Simulation summary

Task: estimate the r2SCAN result for zinc substituting for aluminum (Zn(Al)) (5-fold site) in monoclinic Ti2CoCu3Al2 (space group Pm) (site fraction 1/8).
Answer: N(E) within ~0.4 eV of EF 0.645 states/eV per atom

Q: What does r2SCAN give for Pb substituting for Nb in NbS (space group P3m1) (1 in 18)?
A: The N(E) within ~0.4 eV of EF is 0.603 states/eV per atom.

Q: What does PBEsol give for the neutral oxygen interstitial (O(i)) in tetragonal Ca2Au3Ga4Al (space group P-4m2) (periodic cell with 30 atoms)?
A: The N(E) within ~0.4 eV of EF is 0.395 states/eV per atom.

Q: What does r2SCAN give for neutral zinc on the silver site (Zn(Ag)) in rhombohedral BaAgZn2 (space group R3m) (periodic cell with 32 atoms)?
A: The N(E) within ~0.4 eV of EF is 0.554 states/eV per atom.

Task: estimate the PBEsol result for a neutral cobalt vacancy (V(Co)) (site 3 of 4) in monoclinic Zr3Co8Ni (space group Cm) (periodic cell with 36 atoms) (remark: doubtful: it relaxed to a cell whose proportions differ from the given one's by over 8%).
Answer: N(E) within ~0.4 eV of EF 1.353 states/eV per atom, degree of spin polarisation around EF -37.59 %, net spin magnetic moment per cell 16.45 μ_B and maximum site-projected spin moment 1.105 μ_B

Q: What does r2SCAN give for aluminum substituting for germanium (Al(Ge)) (next to 3 Ir and 6 Mg) in hexagonal MgIrGe (space group P-62m) (site fraction 1/9)?
A: The N(E) within ~0.4 eV of EF is 0.314 states/eV per atom.

Q: What does HSE06 give for yttrium substituting for tantalum (Y(Ta)) in trigonal TaB2 (space group P-3m1) (site fraction 1/18)?
A: The N(E) within ~0.4 eV of EF is 0.265 states/eV per atom.

Task: estimate the PBEsol result for neutral calcium on the zirconium site (Ca(Zr)) in tetragonal CaZrCu2 (space group P4/mmm) (periodic cell with 32 atoms).
Answer: N(E) within ~0.4 eV of EF 0.738 states/eV per atom

Q: What does vdW-DF3-opt2 give for nickel substituting for copper (Ni(Cu)) (next to 12 Cu) in tetragonal AgCu4 (space group I4/mmm) (site fraction 1/20)?
A: The N(E) within ~0.4 eV of EF is 0.321 states/eV per atom.

Q: What does HSE06 give for rhombohedral Zr5S8 (space group R-3m) (remark: doubtful)?
A: The N(E) within ~0.4 eV of EF is 0.326 states/eV per atom.

Q: What does r2SCAN give for trigonal IrAg2CuAl4 (space group P3m1)?
A: The N(E) within ~0.4 eV of EF is 0.234 states/eV per atom.

Q: What does PBEsol+D3 give for GaB3P4 (space group Amm2)?
A: The N(E) within ~0.4 eV of EF is 0.030 states/eV per atom.